Simulation summary

| Compound | Symmetry | Case | Theory | Remark | Result |
|---|---|---|---|---|---|
| ZnGaInO4 | P2/m | F interstitial (F(i)), ordered cation arrangement, net magnetization 3 μB (q = +2), 2 μB (q = +1), local-minimum rather than ground-state structure for q = +1 | DFT-HSE06 | the same atoms are lower as another defect; such values missed their lab check | effective phonon energy (charge +2, along the +2/+1 configuration coordinate) 22 meV; relaxation energy (charge +1, from the geometry of charge +2) 1.27 eV; Huang Rhys factor (charge +1, from the geometry of charge +2) 37; effective phonon energy (charge +1, along the +2/+1 configuration coordinate) 30 meV |
| gas-phase elimination of the OH⁻ anion from V(OH)2⁻ to leave V(OH) | - | - | ωB97M-V//ωB97X-D3(BJ) | not checked against measurements; a ground state's spin is unsure; spin-contaminated | dissociation energy at 0 K 3.72 eV |
| gaseous La(NH2)3 | - | name: triamidolanthanum | B2GP-PLYP-D3(BJ)//ωB97X-D3(BJ) | not checked against measurements | vertical ionization energy 8.11 eV; adiabatic ionization energy 7.59 eV; adiabatic electron affinity 0.26 eV; anion vertical detachment energy 0.41 eV |
| Heusler Ni2HfAl | Fm-3m | r2SCAN structure | r2SCAN+SOC | - | mean Fermi velocity 4.30 ×10⁵ m/s |
| wurtzite GaN with Sc on 50% of the cation sites | - | (0001) film at +1% biaxial strain, one quasi-random Ga24Sc24N48 cell | DFT-PBEsol | not checked against measurements | longitudinal sound speed along c at open circuit 6.35 km/s |
| Zn in place of one Ir atom 0.7 Å below the stepped Ir(211) surface | - | - | rev-vdW-DF2 | this method missed its lab check on pure metals | substitution energy (Zn taken from solid Zn, Ir returned to solid Ir) -0.90 eV; segregation energy (from the like site 4.6 Å deep, negative if this site is favored) -1.02 eV |
| anatase TiO2 | I4_1/amd | H interstitial paired with the H interstitial (H(i)–H(i)), charge +2, C2h symmetry, local vibrational mode: the 3rd highest of 4, shared by the defect's H and H | DFT-r2SCAN | - | share of the mode's kinetic energy (on the other of the defect's two H) 0.46; share of the mode's kinetic energy (on one of the defect's two H) 0.34; share of the mode's kinetic energy (on an O 0.98 Å from the defect's H, the higher in share of 2 such) 0.04; share of the mode's kinetic energy (on an O 0.98 Å from the defect's H, the lower in share of 2 such) 0.03; angle of the motion from the c axis (for the other of the defect's two H) 87 degrees |
| stack of α-In2Se3-type Ga2Se3 (fourfold side down), α-In2Se3-type Ga2Se3 (fourfold side up) and α-In2Se3-type Ga2Se3 (fourfold side up) (bottom to top) in AbBcA BaCcB CbAaC stacking | - | atomic planes listed from the bottom, A/B/C for anions and a/b/c for cations | rev-vdW-DF2 | not checked against measurements; rough, as the gap is nearly or fully closed | mean electrostatic potential at layer 2's atoms minus layer 1's (from the bottom) -4.7 mV; mean electrostatic potential at layer 3's atoms minus layer 2's (from the bottom) 861.2 mV |
| HCl-treated Si(111) (starting termination of one H per top Si, uptake of 0.9 HCl per nm²) | - | recoil ejection of SiCl from the surface, 9.623 eV center-of-mass recoil of SiCl along the outward normal, with its Si atom 2.24 Å below the highest atom and 3 Si-Si bonds to the substrate, cell area 1.15 nm², T = 0 K, one trajectory | r2SCAN molecular dynamics | - | gain in potential energy (at 124.09 fs) 7.09 eV |
| 4H-SiC | - | Y-on-Si substitution (Y(Si)), polytype 4H, cubic (k) Si lattice site, charge state q = -1 | DFT-r2SCAN | - | distance from Y to C (the 3 nearest C) 2.21 Å; stretching force constant between Y and C (the 3 nearest C) 12.1 eV/Å²; distance from Y to C (the 4th nearest C) 2.24 Å; stretching force constant between Y and C (the 4th nearest C) 10.6 eV/Å² |
| β-Ga2O3(-201) slab in vacuum (6 cation layers, bulk space group C2/m) | - | 2×1 slab supercell, top and bottom each binding 1 NH3 per 45 Å² cell, (hkl) in the 12.2 × 3.0 × 5.8 Å setting | r2SCAN+rVV10 | not checked against measurements; sensitive to the arrangement of H | mean bond length in cation layer 1 (counted from the face with the higher vacuum level) 1.936 Å; mean bond length in cation layer 2 (counted from the face with the higher vacuum level) 1.912 Å; mean bond length in cation layer 3 (counted from the face with the higher vacuum level) 1.928 Å; mean bond length in cation layer 4 (counted from the face with the higher vacuum level) 1.928 Å; mean bond length in cation layer 5 (counted from the face with the higher vacuum level) 1.913 Å; mean bond length in cation layer 6 (counted from the face with the higher vacuum level) 1.936 Å |
| IrF6 + AlCl3 → IrF5 + AlCl3F reaction with all species adsorbed on Al/Ir-terminated IrAl(110) | - | - | RPBE//rev-vdW-DF2 | the surface itself rearranges; only an estimate, as no saddle converged | activation barrier from the separately adsorbed reactants 0.69 eV |
| CoSi | P2_13 | freestanding 1.24-nm-thick (110)-oriented thin film, 24 atomic layers thick, Si termination on both surfaces, each cut 0.58 Å above the underlying Co/Si plane | DFT-r2SCAN | magnetic here, unlike the bulk, perhaps spuriously; functionals differ widely on its moments | largest atomic magnetic moment 1.03 μB; lowest atomic magnetic moment (negative if opposed to the largest) -0.06 μB; net sum of the atomic magnetic moments (per 32-atom cell) 5.06 μB |
| reaction of H2O2 with GeCl3(OGeH3) in water to give GeCl3(OOH) and GeH3(OH) | - | undissociated solutes at 1 mol L⁻¹ in pure water, no explicit solvent molecules | DLPNO-CCSD(T)/CBS//B3LYP-D4 plus ωB97M-V/SMD solvation | checked against only a few measurements | Gibbs energy of reaction at 25 °C 31.8 kJ/mol |
| Mo5Si3 | I4/mcm | Mo lattice sites left vacant at random, concentration 10% on the molybdenum sublattice, 6.2 per 100 sites overall, frozen ions, orientationally averaged | LDA + Kubo-Greenwood on PBEsol geometries | not checked against measurements; may be somewhat high, as the method gives the perfect crystal a resistivity too | residual resistivity 142 μΩ cm; residual resistivity per defect concentration 23 μΩ cm per % of sites |
| free-standing α-Al2O3(0001) slab (corundum, R-3c) with 8 cation layers | - | reference cell for hkl: 4.8 × 4.8 × 13.0 Å, adsorbate loading per face: 1 HCl per 20 Å² | LDA on r2SCAN+rVV10 geometries | not checked against measurements | surface energy (mean of both faces, relative to the crystal and free HCl at 0 K) 0.37 J/m2; energy relative to the bulk α (corundum, R-3c) phase and free HCl at 0 K 56.5 meV per cation; energy change from the bare film (per HCl taken up, negative if favorable) -2.019 eV |
| cyclo[CCHCHCHCH] adsorbate on the Si-terminated IrSi(011) facet (axes b < a < c) | - | - | r2SCAN+rVV10//rev-vdW-DF2 | the same calculation in rev-vdW-DF2 missed its lab check | formation energy (against CH4(g) and H2(g)) 6.03 eV |
| COH adsorbed on Al/Ni-terminated NiAl(110) | - | - | r2SCAN+rVV10//rev-vdW-DF2 | the same calculation in rev-vdW-DF2 missed its lab check | formation energy (against CH4(g), H2O(g) and H2(g)) 2.33 eV |
| O* on Ru(0001) with 5.9 pre-adsorbed N* per nm² | - | surface cell area 1.02 nm² | r2SCAN+rVV10//rev-vdW-DF2 | the same calculation in rev-vdW-DF2 missed its lab check on clean surfaces | formation energy (against H2O(g) and H2(g)) 0.15 eV; change in adsorption energy from the clean surface (positive if weaker) 0.87 eV |
| clean W(110) | - | reaction [C5H4N]* + HfCp2Me2 → Me* + [C5H4N]Hf(C5H5)2Me* (HfCp2Me2 = bis(cyclopentadienyl)dimethylhafnium) at a full inhibitor layer of pyridine (bound by pyridine → C5H4N* + ½ H2; 4.7 per nm²), less one molecule per cell,, cell footprint 1.48 nm², gas pressure set to 10 Pa | transition-state theory on r2SCAN+rVV10 | not checked against measurements; from a constrained structure, not a true saddle; the product can fall back, so it assumes a further step that takes 1 s; with estimated vibrations | log10 of the net rate per site in s⁻¹, ignoring competing reactions (150 °C) -9.4; log10 of the net rate per site in s⁻¹, ignoring competing reactions (250 °C) -9.3; log10 of the net rate per site in s⁻¹, ignoring competing reactions (350 °C) -10.4 |
| C_O in the TiN(001)–m-HfO2(010)–TiN(001) capacitor stack with 3.7 surplus O per nm² | - | 2.2 Å from the outermost atomic plane of the electrode at interface 1, coordinated by 2 Hf and 1 Ti, 9.4×10¹³ cm⁻² | DFT-PBEsol | one site in one model; only its sign was checked against measurements | shift of the electron barrier (positive if the effective work function rises) 0.20 eV |
| amorphous In2O3 | - | O atom (bonded to 3 In at 2.02 to 2.20 Å), defect-free, quenched sample 4 | DFT-r2SCAN | such values missed their lab check; a learned potential made the glass | quadrupole coupling C_Q of ¹⁷O 5.58 MHz; field-gradient asymmetry η 0.32 |
| two-atom system of uncharged Li and Hg in free space | - | zero of energy at infinitely separated atoms, lowest electronic state obtained | scalar-relativistic Hartree-Fock | not checked against measurements | interaction energy (0.9 Å apart) 60.72 eV; interaction energy (1 Å apart) 40.17 eV; interaction energy (1.1 Å apart) 27.12 eV; interaction energy (1.2 Å apart) 18.74 eV; interaction energy (1.3 Å apart) 13.23 eV; interaction energy (1.4 Å apart) 9.506 eV |
| bare (111)-oriented Cu2O surface | - | ordered monolayer of the carboxylic acid C11H5F17O2 (R-COOH → RCOO* + H*, R = 1H,1H,2H,2H-perfluorodecyl, H* on a surface anion), surface density 1.61 molecules per nm², 1 in each cell | rev-vdW-DF2 | this kind of calculation missed its lab check; such changes were mostly too negative; a non-stoichiometric surface may be more stable; protons moved, so the layer isn't quite the equation's product; includes a rearrangement of the surface; the reference surface relaxed to a lower form | change in work function on coating (the step in the vacuum level, with no band bending) -0.28 eV |
| bare tetragonal W2N(001), of the β-Mo2N type | - | reaction MoO2Cl2 → MoO2Cl* + Cl*, 1.46 nm² supercell | r2SCAN+rVV10 | not checked against measurements; the product is barely a minimum; the slab has a lower form | reaction energy (from the separated reactants to the adsorbed products) -6.52 eV |
| rutile TiO2 with 1 Si for Ti in 8 formula units | - | (110) film at -2% biaxial strain, space group C2/m | r2SCAN+rVV10 | not checked against measurements; for one orientation of the dopants | effective coordination number of Si 6; largest displacement of Si from its ideal site 0.00 Å; largest displacement of O from its ideal site 0.16 Å |
| tetragonal (P42/nmc) HfO2 with Sc on 6.25% of the cation sites, compensating vacancies on 1.56% of the O sites and uncompensated vacancies on 1.56% of the O sites | - | stress-free, one quasi-random Hf30Sc2O62 cell | r2SCAN+rVV10 | the tetragonal cell is distorted, and is tetragonal only on average | effective coordination number of Sc 5.6; mean bond length of Sc 2.170 Å; effective coordination number of Hf 6.5; mean bond length of Hf 2.129 Å; effective coordination number of O 3.4; mean bond length of O 2.132 Å |
| SrAu5 | P6/mmm | - | PBEsol + Boltzmann transport | the same calculation in r2SCAN missed its lab check | phonon-limited resistivity at 295 K (along a) 18.6 μΩ cm; phonon-limited resistivity at 295 K (along c) 6.80 μΩ cm; phonon-limited resistivity at 295 K (averaged over directions) 11.8 μΩ cm |
| In-Ga-Zn oxide (amorphous, 2:1:2 metal atomic ratio) | - | 28 In atoms, defect-free, melt-quenched sample 1 | r2SCAN with semicore states | such values missed their lab check, which had only other elements; a learned potential made the glass | mean size of the quadrupole coupling C_Q of ¹¹⁵In (over all) 226 MHz; mean size of the quadrupole coupling C_Q of ¹¹⁵In (over the 16 bonded to 5 O) 231 MHz; mean size of the quadrupole coupling C_Q of ¹¹⁵In (over the 9 bonded to 6 O) 216 MHz |
| the gas-phase abstraction IrCl3 + SiH3 → IrCl2 + SiH3Cl | - | - | CCSD(T)//ωB97X-D3(BJ) | the same calculation in ωB97M-V missed its lab check on transition metals' reaction enthalpies; strong spin-orbit coupling is left out | reaction enthalpy at 298 K -209.4 kJ/mol |
| the gas-phase dissociative ionization e⁻ + GaF(NH2) → Ga(NH2) + F⁺ + 2 e⁻ | - | - | B2GP-PLYP-D3(BJ)//ωB97X-D3(BJ) | not checked against measurements | thermochemical threshold energy at 0 K 20.88 eV |
| amorphous HfO2 with 6.7 OH per nm² | - | Cl atom (bonded to Zr; accepting 2 H bonds from O) of intact adsorbed ZrCl4, coverage 0.84 per nm² | PBEsol ΔSCF on r2SCAN+rVV10 geometries | its lab check passed, but had no case like this; one small patch, and a learned potential made the glass; a bond of the surface opens | core-level Cl 2p3/2 binding energy (from the vacuum level of the adsorbate-free surface, calibrated to one measured line) 203.46 eV |